DFT results

With r2SCAN, we obtain for Al₃ScY₂ (P4/mmm, tetragonal) an average volume per atom of 22.0 Å3/atom.